First-principles data

PbSc₁₆Ge₁₅O₅₆ (R-3m, rhombohedral); DFT-r2SCAN; formation energy from the elements: -2.7 eV atom⁻¹
Sr₃Ge₂O₇ (P-1, triclinic); r2SCAN+rVV10; formation energy from the elements: -2.6 eV atom⁻¹